C24H20I2N4O10 (P-1, No. 2) was studied in DFT-HSE06, where its calculated band gap equals 2.2 eV. Within DFT-HSE06, HgC4N2H4Br2 (C2/m, No. 12) is found to have a calculated band gap of 3.1 eV.